amorphous InGaZnO₄ quenched at 3 K/ps, O atom (bonded to 1 In, 2 Ga and 1 Zn; 2.49 Å from the defect) at an O vacancy holding one H (charge -1; as H on metal; the missing O was bonded to 3 Ga; nearest metals Ga at 1.9 Å, Ga at 2.4 Å, Ga at 2.5 Å, Ga at 2.7 Å and Zn at 3.4 Å) | LAK on r2SCAN geometries (remark: such values missed their lab check; a learned potential made the glass; it may ionize in a larger cell; metals trap two of the electrons, and in HSE06 such forms are almost never as stable as charge +1) | electric quadrupole coupling constant C_Q of the O-17 nucleus 3.43 MHz